compound; space group; system; method; remark; result
a-In-Zn-O (cation ratio In:Zn = 2:1); -; In atom (bonded to 5 O at 2.11 to 2.16 Å), defect-free, quenched sample 5; r2SCAN with semicore states; "such values missed their lab check, which had only other elements; a learned potential made the glass"; C_Q (e²qQ/h) of ¹¹⁵In -195 MHz
barrier-top configuration for B diffusion into stepped Ir(211); -; 1.4 B atoms/nm², between its most stable site on the surface and that up to 2.15 Å deep; rev-vdW-DF2; the saddle leads to a state with a displaced host atom; "height h of B above the top atoms of the bare surface -1.28 Å; distance between B and the closest Ir atom 1.95 Å; partial charge on B from Bader analysis 0.65 e"
oxidation of the Si-Si bond in the silicon cluster model SiH2F-SiH3 by H2SO5 in aqueous solution; -; 3 further explicit waters, etchant at 1 mol/L, its parts already together, multistep oxidation; ωB97M-V/SMD//B3LYP-D4; this method missed its lab check; "G_rel of the reactant complex (RC) at 25 °C, with the infinitely separated reactants set to zero 26.0 kJ/mol; free energy of TS1 (Si–O formation with H transfer) relative to the isolated reactants at 25 °C 79.9 kJ/mol; Gibbs free energy change for forming the intermediate adduct from the separated reactants at 25 °C 67.4 kJ/mol; ΔG‡ of TS2 measured from the separated reactants at 25 °C (Si–O formation with Si–Si and O–O scission and 2 H transfers) 91.7 kJ/mol; Gibbs energy ΔG of the post-reactive complex relative to the reactants at infinite separation (25 °C) -514.1 kJ/mol"
O vacancy in the vicinity of the a-SiO2/a-Hf0.5Zr0.5O2 interface; -; 5.6 Å into the amorphous Hf0.5Zr0.5O2 from interface 1, total charge +1, reaction: H in the O vacancy → the vacancy + H on a nearby anion; r2SCAN + harmonic transition-state theory; "one path at one site in one model; an end point may not be fully relaxed; may include a change elsewhere in the stack; a lower spin state wasn't relaxed; only H's modes are counted; no tunnelling; not checked against measurements"; "forward kinetic isotope effect, kH/kD, at 125 °C 1.8; forward kinetic isotope effect, kH/kD, at 400 °C 1.5; hydrogen-to-deuterium isotope effect on the backward reaction rate at 125 °C 3.7; hydrogen-to-deuterium isotope effect on the backward reaction rate at 400 °C 2.2"
bare bixbyite In2O3(111); -; "S atom (in SH; bonded to H, and to 2 In of the surface) of reacted H2S (split into SH (on In) and H (on O)), coverage 0.56 per nm²"; PBEsol ΔSCF on r2SCAN+rVV10 geometries; "its lab check passed, but had no case like this; other products may be lower"; EB(S 2p3/2) (adsorbate-free surface E_vac = 0, calibrated to one experimental line) 167.42 eV
gaseous RhHCl; -; name: chlorohydridorhodium; binary-encounter-Bethe (BEB) theory on G0W0 levels//ωB97X-D3(BJ); not checked against measurements; "rate coefficient for ionization by electron impact (Maxwell–Boltzmann distribution, k_BT_e = 2 eV) 4.3e-16 m³/s; rate coefficient for ionization by electron impact (Maxwell–Boltzmann distribution, k_BT_e = 3 eV) 3.2e-15 m³/s; rate coefficient for ionization by electron impact (Maxwell–Boltzmann distribution, k_BT_e = 5 eV) 1.8e-14 m³/s; rate coefficient for ionization by electron impact (Maxwell–Boltzmann distribution, k_BT_e = 10 eV) 8.5e-14 m³/s"
gas-phase reaction AlCl2F + HF → AlClF2 + HCl; -; -; transition-state theory with Eckart tunneling on PW6B95-D3(BJ)//ωB97X-D3(BJ); "the same calculation in ωB97M-V missed its lab check on rates; in ωB97M-V at 300 °C it's limited by collisions, so only an upper bound; overstated, as the saddle lies below the reactants"; "log₁₀ of the rate coefficient in cm³ molecule⁻¹ s⁻¹ at 100 °C in the high-pressure limit -9.3; log₁₀ of the rate coefficient in cm³ molecule⁻¹ s⁻¹ at 200 °C in the high-pressure limit -9.3; log₁₀ of the rate coefficient in cm³ molecule⁻¹ s⁻¹ at 300 °C in the high-pressure limit -9.5; log₁₀ of the rate coefficient in cm³ molecule⁻¹ s⁻¹ at 400 °C in the high-pressure limit -9.8"
zinc-blende Si0.5Ge0.5; -; Tc replacing Si, an ordered alloy, in its lowest form at each charge; hybrid DFT (HSE06); "a charge isn't stable at this strain; not checked against measurements"; "(+1/0) transition level above the valence band maximum under -2% biaxial (001) in-plane strain, for the lowest-energy orientation -0.110 eV; (+1/0) transition level above the valence band maximum under +2% biaxial (001) in-plane strain, for the lowest-energy orientation -0.115 eV; ε(+1/0) − E_VBM for the lowest-energy orientation under [110] uniaxial stress at -1% strain -0.044 eV"
amorphous In-Ga-Zn oxide (In:Ga:Zn = 4:2:3); -; "Zn atom (bonded to 4 O; 3.70 Å from the defect) at an O vacancy holding one H (charge -1; as H on metal; the missing O was bonded to 1 In, 1 Ga and 2 Zn; nearest metals Zn at 1.6 Å, Ga at 1.7 Å, Zn at 2.0 Å, In at 2.6 Å and Zn at 3.2 Å)"; HSE06 on r2SCAN geometries; "such values missed their lab check; a learned potential made the glass; it may ionize in a larger cell; metals trap two of the electrons, and in HSE06 such forms are almost never as stable as charge +1"; ⁶⁷Zn quadrupolar coupling constant C_Q 24.0 MHz
monoclinic ZrO2; P2_1/c; Au replacing Zr, charge +2, spin 1/2, about C1 symmetry, nucleus: O with 3 Zr at 2.07 to 2.13 Å, 2.66 Å from the atom with the most spin; DD-PBE0 on HSE06 geometries; the sign means little, as η is near 1; nuclear quadrupole coupling constant of ¹⁷O -0.68 MHz
cubic diamond (C); -; substitutional Be atom adjacent to a substitutional N atom, charge +1, spin 1, about C3v symmetry, nucleus: C with 4 C at 1.51 to 1.55 Å, 1.51 Å from the atom with the most spin, mean of 6 alike; hybrid DFT (HSE06); -; "smallest-magnitude principal value of the ¹³C hyperfine tensor 2.76 MHz; principal ¹³C hyperfine coupling constant of intermediate magnitude -2.85 MHz; ¹³C hyperfine tensor eigenvalue with the largest absolute value -4.15 MHz; core contribution to A_iso(¹³C) -1.90 MHz"
NiSi; Pnma; random distribution of Mg on the Si sublattice, 6.2 per 100 lattice sites, or 12% of the Si sites; DFT (PBEsol); a cell changed shape, which a film might not allow; "smallest nearest-neighbour separation between magnesium atoms 2.80 Å; shortest Mg–Si distance 2.56 Å; shortest Mg–Ni distance 2.30 Å; smallest nearest-neighbour separation between silicon atoms 2.50 Å; shortest Si–Ni distance 2.17 Å; smallest nearest-neighbour separation between nickel atoms 2.45 Å"
hydroxylated monoclinic HfO2(-111), with 2.3 terminal OH and 2.3 bridging OH per nm²; -; band of the O-H stretch of hydrogen-bonded OH bonded to two Hf (2 modes per cell) at the reacting site before the step O-H* + SiH3(NSi2H6) → O-SiH3* + disilazane, 1.3 nm² cell; rev-vdW-DF2; such values missed their lab check in r2SCAN+rVV10; intensity-weighted band centre (harmonic) 2947 cm-1
reaction CoCp(CO)2(g) + 5 NH3(g) → Co(s) + 5 HCN(g) + 2 CO(g) + 15/2 H2(g); -; -; RPBE//rev-vdW-DF2; this method missed its lab check, putting depositions too far uphill; "ΔEel for the reaction 10.99 eV; ΔrG at 200 °C, pi = 1 bar for every gas 3.62 eV; ΔrG at 300 °C, pi = 1 bar for every gas 2.47 eV; ΔrG at 400 °C, pi = 1 bar for every gas 1.30 eV"
α-Al2O3; -; Cl replacing O adjacent to F replacing O, charge -1, spin 1/2, about C1 symmetry, nucleus: Al with 1 F at 1.80 Å, 2 O at 1.87 to 1.94 Å and 1 Cl at 2.43 Å, part of the defect and with the most spin; hybrid DFT (HSE06); "this charge is never the stable one; the isotropic part lacks core polarization"; "principal ²⁷Al hyperfine coupling of smallest magnitude -38.2 MHz; intermediate-magnitude principal value of the ²⁷Al hyperfine tensor -42.2 MHz; largest-magnitude principal component of A(²⁷Al) 95.4 MHz"
Rh(acac)3(ads) → Rh(CH3C(O)CHC(CH2)O)(acac)2(ads) + H(ads) on Al-precovered Rh(111) (11.4 Al/nm²); -; 1.57 nm² cell, acac: acetylacetonate; optB88-vdW//rev-vdW-DF2; "the same calculation in rev-vdW-DF2 missed its lab check on clean surfaces' barriers; the layer has a lower arrangement that the search missed; the surface itself rearranges; the search may have missed a lower arrangement of the layer"; "apparent activation energy relative to the gas-phase reactant -2.91 eV; difference in gas-referenced transition-state energy between the covered and clean surfaces (covered − clean) -0.89 eV"
amorphous InGaZnO_x (In/Ga/Zn molar ratio 5/1/3); -; "In atom (neighbours O at 2.06, 2.11, 2.24, 2.26 and 2.44 Å; H at 1.86 Å; nearest metal Zn at 3.13 Å; 1.86 Å from the defect) at an O vacancy holding two H (charge +2; as one H on metal and a hydroxyl; the missing O was bonded to 2 In and 2 Zn; nearest metals In at 1.9 Å, Zn at 2.1 Å, Zn at 2.2 Å, In at 2.6 Å and Zn at 3.7 Å)"; DFT (r2SCAN); "not checked against measurements; a learned potential made the glass; without the cell's charged background, about 0.2 eV higher per unit of positive charge; with the core hole its sign may differ"; "In 1s BE shift (initial state only) vs. mean In BE of the defect-free film 0.34 eV; defect-induced initial-state shift in the In 1s binding energy of the same atom 0.67 eV"
amorphous Al3O3N network; -; reaction Al-O + NH3 → Al-NH2 + H-O of one molecule with one Al-O bond, at one 1.78 Å bond picked for a low transition state and for a low product, with the attacked Al bonded to 4 O and 1 N, and the leaving O to 3 Al at angles of 131° and 134° to the bond; PBE0-D3(BJ) on r2SCAN+rVV10 geometries; "barely checked against measurements; a learned potential made the glass; other bonds change too; probably about 0.2 eV too low, to judge by coupled cluster on molecules; the search is unsure in glasses with a metal; includes the molecule's move from another atom, where it may react more easily; the attacked bond doesn't fully break"; ETS − E(lowest state of the molecule beside the bond) 0.71 eV
the reaction TiF4(g) + 7/2 SiHCl3(g) + 4 H2(g) → TiSi2(s) + SiHF3(g) + 1/2 SiF2(g) + 21/2 HCl(g); -; -; RPBE//rev-vdW-DF2; this method missed its lab check, putting depositions too far uphill; "ΔEel for the reaction 7.65 eV; ΔrG at 200 °C, pi = 1 bar for every gas 5.27 eV; ΔrG at 300 °C, pi = 1 bar for every gas 4.78 eV; ΔrG at 400 °C, pi = 1 bar for every gas 4.29 eV"
quartz-type GeO2; -; Al replacing Ge, charge 0, spin 1/2, about C1 symmetry, nucleus: Ge with 4 O at 1.72 to 1.75 Å, 3.97 Å from the atom with the most spin; PBEsol on HSE06 geometries; "HSE06, which gave the structure, may spread the hole too far; the isotropic part lacks core polarization"; "a_iso(⁷³Ge) 5.74 MHz; ⁷³Ge axial hyperfine parameter b (defined by A∥ = a + 2b) -0.05 MHz"
amorphous In-Ga oxide (In:Ga = 3:1); -; "In atom (bonded to 6 O; to 5 O without the defect; 3.99 Å from the defect) at an O vacancy holding one H (charge -1; as H on metal; the missing O was bonded to 3 In and 1 Ga; nearest metals In at 2.1 Å, In at 2.2 Å, Ga at 2.5 Å, In at 2.7 Å and In at 3.6 Å)"; DFT (r2SCAN); "such values missed their lab check, which had only other elements; a learned potential made the glass; it may ionize in a larger cell; metals trap two of the electrons, and in HSE06 such forms are almost never as stable as charge +1"; "C_Q (e²qQ/h) of ¹¹⁵In -217 MHz; η (EFG) 0.52"
C54 TiSi2(001)/TiN(111) (N-terminated) coincidence interface with B at a substitutional Si site; -; one solute atom per 1.38 nm², matched at 7:19 surface cells, rotated by 4.2°, TiN strained by -3.1% and -3.6%, with a the shortest axis and c the longest; DFT (r2SCAN); "not checked against measurements; an idealized interface, with no sites tried inside the TiN; may depend strongly on the coverage; the host has moments that may be an artifact; the conductor would break within itself first; the fracture surfaces are metastable"; E_seg^FS, substitutional solute from bulk TiSi2 to the TiSi2 fracture surface (negative = bound) -1.86 eV
rutile TiO2; P42/mnm; Mn on Ti's site, charge -1, spin 2, about D2h symmetry, nucleus: O with 2 Ti at 1.89 to 1.98 Å and 1 Mn at 1.95 Å, 1.95 Å from the atom with the most spin, mean of 4 alike; r2SCAN on HSE06 geometries; -; "nuclear quadrupole coupling constant of ¹⁷O -2.95 MHz; integrated spin magnetization in the atom's Voronoi volume 0.007 electrons"
Au; Fm-3m; K diffusing by the vacancy mechanism, on Au's site, paired with a vacancy of Au; optB86b-vdW on r2SCAN geometries; not checked against measurements; "3D migration barrier 0.49 eV; maximum saddle-point energy of the dopant-moving jumps, with the lowest dopant–vacancy pair as zero 0.49 eV; impurity–vacancy binding energy (positive if attractive) 0.34 eV"
IrO2(110)/PbTiO3(001)/IrO2(110) capacitor (P4mm film, O-terminated electrodes) under short-circuit conditions; -; 11 cation planes thick, ending in TiO2, rutile IrO2 strained to fit the film, abrupt single-domain model; LDA on r2SCAN+rVV10 geometries; "the same calculation in HSE06 missed its lab check; an electrode reconstructed; a band edge is near the Fermi level in r2SCAN+rVV10, so carriers may spill into the film"; "φBn at the interface where P points from the electrode into the film 1.37 eV; Φn (P pointing toward the interface) 0.93 eV; hole barrier height for polarization directed away from the interface 0.23 eV; depth of the valence-band maximum below the electrode Fermi level (P toward the interface) 0.67 eV"
P migration along a Σ3 [1-10](112) symmetric tilt boundary of bcc-Mo; -; -; RPBE; the same calculation in r2SCAN missed its lab check; "Ea along [1-10], with any defect formation energy included 2.95 eV; Ea along [11-1], with any defect formation energy included 3.18 eV; change in diffusion activation energy from bulk to boundary (direction of lowest activation energy) -0.66 eV; lowest grain-boundary diffusion activation energy relative to bulk, including the segregation energy -1.10 eV"
SiO2(101) (α-cristobalite, 4.9 single silanols/nm²); -; gain peak (mostly the O-H stretch of hydrogen-bonded OH bonded to Si) in the infrared difference spectrum (after less before, reacting groups only, field normal to the surface, 20 cm-1 line width) of the step O-HfI3* + NH3 → O-HfI2(NH2)* + HI (earlier: HfI4 binds at O-H and loses I as HI), 1.6 nm² cell; r2SCAN+rVV10; "not checked against measurements; the product may have lower forms"; IR intensity gained per cell (single-line equivalent at equal height) 310 km/mol
Al3Sc; Pm-3m; Zr diffusing by the vacancy mechanism, starting from Zr on Al's site and a vacancy of Al, whose lowest pair has Zr moved to Sc's site; RPBE on r2SCAN geometries; "not checked against measurements; an upper bound; activation energies built on it missed their lab check"; "3D migration barrier 1.47 eV; maximum saddle-point energy of the dopant-moving jumps, with the lowest dopant–vacancy pair as zero 0.89 eV"
AuAl2; Fm-3m; free-standing 2.97 nm thick (110) film, 14 atomic layers, 300 K, current along [1-10]; PBEsol + non-self-consistent spin-orbit coupling on rescaled r2SCAN geometries; not checked against measurements; "ballistic Landauer conductance per width 23.1 G₀/nm; Sharvin conductance per unit area 0.604 ×10¹⁵ S/m²; ballistic conductance per area normalized to the bulk value 0.907; fraction of bulk conductivity at the same constant scattering time 0.780"
zinc-blende ZnS(110), with one H2S for each top Zn, a third of them split into SH and H; -; etch step *Zn + *SH + HF(g) + H2O(g) → *Zn-F + H2O(g) + H2S(g) (HF turning SH into H2S, with H2O as the proton's relay), 1.22 nm² cell; HSE06-D3(BJ)//r2SCAN+rVV10; "not checked against measurements; the product is barely a minimum; the reference surface relaxed to a lower form"; reaction energy from the separated reactants to the adsorbed products, before desorption 0.13 eV
WSi2; I4/mmm; Cl bound to the Si vacancy, Cl next to 5 W and 5 Si; DFT (r2SCAN); not checked against measurements; "interstitial Cl–vacancy binding energy without zero-point correction (positive = attractive) 6.66 eV; Eb of interstitial Cl to the vacancy (with ZPE, Eb > 0 for attraction) 6.69 eV"
[Mo(C2O4)(H2O)4]+ in aqueous media; -; "octahedral, quartet, ligand bound by 2 carboxyl O; ligand, in any protonation state: oxalate"; B3LYP-D4/C-PCM with 12 explicit outer waters; -; "mean coordination bond length ⟨Mo–O(carboxyl)⟩ 2.098 Å; average Mo–OH₂ bond length 2.151 Å; total number of HBs donated to the outer solvating waters 8; number of hydrogen bonds accepted from outer-sphere water molecules 5"